Calculated properties

[HISS] indium gallium zinc oxide [P2/m], Se atom occupying an O lattice site (Se_O), ordered cation arrangement, at the O site with 1 Ga and 3 In nearest neighbours, mean distance 2.15 Å, net magnetization 1 μB in charge state +1 and 0 μB in charge state 0, metastable structure in charge state +1 (remark: one charge is never the lowest (negative U); from an extrapolated curve; such barriers missed their lab check, and real ones can be far lower): height of the crossing point above the initial-state minimum in the configuration coordinate diagram, hole capture at q = 0 = 0.07 eV
[HSE06] monoclinic hafnium(IV) oxide [P21/c], Ir in an interstitial position (Ir_i), lowest-energy configuration for each charge state (remark: not checked against measurements): formation energy change ΔE_form at the VBM for defect charge -1 and a -1.5% hydrostatic change in cell volume = 214 meV, formation energy change ΔE_form at the VBM for defect charge -1 and a +1.5% hydrostatic change in cell volume = -192 meV, strain-induced shift in formation energy under -2% in-plane biaxial strain on (001), q = -1, E_F = E_VBM = 552 meV, strain-induced shift in formation energy under +2% in-plane biaxial strain on (001), q = -1, E_F = E_VBM = -452 meV, ΔE_f (q = -1, E_F = E_VBM) at -1% strain under uniaxial stress along [100] = 73 meV, ΔE_f (q = -1, E_F = E_VBM) at +1% strain under uniaxial stress along [100] = -68 meV
[r²SCAN ΔSCF on r²SCAN+rVV10 geometries] α-cristobalite SiO2(101) slab with single (Q3) silanols at a coverage of 4.9 nm⁻², surface O atom (bonded to H and Si, and to Hf of the adsorbate; level with the adsorbate-free surface's top heavy atom) beside the adsorbed product of the step Hf-O-H* + ZrCl4 → Hf-O-ZrCl3* + HCl (earlier: HfCl4 binds at O-H and loses Cl as HCl, then H2O replaces the grafted group's Cl with OH, releasing HCl (three times)), coverage 0.61 × 10¹⁴ cm⁻² (remark: its lab check passed, but had no case like this; the product may have lower forms): O 1s XPS binding energy referred to the vacuum level of the surface before adsorption and calibrated to a single measured peak = 539.84 eV, ΔE_B(O 1s) relative to the substrate line = 1.87 eV, O 1s BE shift from the substrate line (initial-state part only) = 1.73 eV, O 1s final-state shift vs. the substrate line = 0.14 eV
[r²SCAN+rVV10] bare Ru(0001), etch step HF(g) → F (on 3 Ru) + H (on 3 Ru) (HF breaking its H-F bond), 1.01 nm² cell: fluorine-hydrogen distance in the transition-state geometry, for the bond that breaks = 1.28 Å, lower bound on the imaginary frequency of the first-order saddle point = 1150 cm^-1